amorphous In-Ga-Zn-O (In:Ga:Zn = 3:2:1), In atom (neighbours O at 2.13, 2.17, 2.17 and 2.22 Å; H at 1.79 Å; nearest metal In at 3.25 Å; 1.79 Å from the defect) at an O vacancy holding one H (charge -1; as H on metal; the missing O was bonded to 2 In, 1 Ga and 1 Zn; nearest metals Ga at 2.1 Å, In at 2.1 Å, Zn at 2.5 Å, In at 2.5 Å and In at 3.6 Å) by LAK ΔSCF on r2SCAN geometries (remark: not checked against measurements; a learned potential made the glass; metals trap two of the electrons, and in HSE06 such forms are almost never as stable as charge +1; includes a lasting rearrangement of the glass; without the cell's charged background, about 0.2 eV higher per unit of positive charge) => In 3d binding energy relative to the average for indium in the defect-free film -0.26 eV
amorphous In-Zn oxide (In:Zn = 2:1), In atom (neighbours O at 2.05, 2.05, 2.12, 2.16 and 2.31 Å; nearest metal Zn at 2.89 Å; 2.26 Å from the defect) at an O vacancy (charge +2; the missing O was bonded to 3 In and 1 Zn; nearest metals In at 2.3 Å, Zn at 2.4 Å, In at 2.7 Å, In at 2.8 Å and In at 3.0 Å) by LAK ΔSCF on r2SCAN geometries (remark: not checked against measurements; a learned potential made the glass; includes a lasting rearrangement of the glass; without the cell's charged background, about 0.2 eV higher per unit of positive charge) => In 3d binding energy relative to the average for indium in the defect-free film 0.33 eV
low-density non-crystalline InGaZnO4 (mass density 5.24 g/cm³), In atom (with a share of the trapped electrons; neighbours O at 2.12, 2.12, 2.16 and 2.50 Å; nearest metal Zn at 2.69 Å; 1.7 Å from the defect) at an O vacancy with one H 2.5 Å away (charge -1; as H on metal; the missing O was bonded to 2 In and 2 Zn; the metals nearest to the vacant site are In at 1.7 Å, Zn at 1.8 Å, In at 2.1 Å, Zn at 2.3 Å and Ga at 3.4 Å) by LAK ΔSCF on r2SCAN geometries (remark: not checked against measurements; a learned potential made the glass; it may ionize in a larger cell; metals trap two of the electrons, and in HSE06 such forms are almost never as stable as charge +1; without the cell's charged background, about 0.2 eV higher per unit of positive charge) => In 3d binding energy relative to the average for indium in the defect-free film -0.76 eV
amorphous In2O3, In atom (neighbours O at 2.09, 2.11, 2.17, 2.25, 2.30 and 2.37 Å; nearest metal In at 3.21 Å), defect-free, quenched sample 5 by LAK ΔSCF on r2SCAN geometries (remark: not checked against measurements; a learned potential made the glass) => In 3d binding energy relative to the average for indium in the defect-free film -0.12 eV